Within PBEsol, InAl3Sb4 (space group Cm) is found to have a lowest optical phonon at the zone centre (negative if imaginary) of 38.44 cm⁻¹.
chalcopyrite silver aluminum telluride (-0.8% uniaxial deformation along [110]) was studied in r²SCAN, where its lowest optical phonon at the zone centre (negative if imaginary) equals 31.71 cm⁻¹, its mean electronic relative permittivity equals 7.595 and its long-wavelength refractive index (mean over directions) equals 2.756.
Cu2SiO3 (space group Imm2) was studied in PBEsol, where its lowest optical phonon at the zone centre (negative if imaginary) equals -88.60 cm⁻¹.
Within PBEsol, CdCaO2 (space group P4/mmm) is found to have a lowest optical phonon at the zone centre (negative if imaginary) of 130.8 cm⁻¹.